First-principles data

| Formula | Symmetry | Theory | Formation energy [eV/atom] | experiment |
|---|---|---|---|---|
| chalcopyrite AgGaS2 | - | r²SCAN | -0.6 | formation enthalpy -302.8 kJ/mol, or -0.7846 eV/atom (298 K, EMF) |
| Nb2Mn2Co4Sb3As | C2 | r²SCAN | -0.3 | - |
| ThOs2P2 | P3221 | r²SCAN+rVV10 | -0.9 | - |
| Zn3Au2O6 | Cccm | r²SCAN | -0.9 | - |
| CuAlO2 | P41212 | HSE | -2.0 | - |
| Cu2WO4 | C2 | r²SCAN | -1.5 | - |
| ZrVZn4 | F-43m | r²SCAN | -0.3 | - |
| Ca6HfS8 | Fm-3m | r²SCAN | -2.3 | - |
| Ti6V2C3N4 | I4/mmm | r²SCAN | -1.4 | - |
| CsMo6O16F5 | C2 | HSE06+D3 | -2.0 | - |
| Hg4Ti2Te3S | P-3m1 | r²SCAN | -0.5 | - |
| Hf4O5 | I4/m | r²SCAN | -2.7 | - |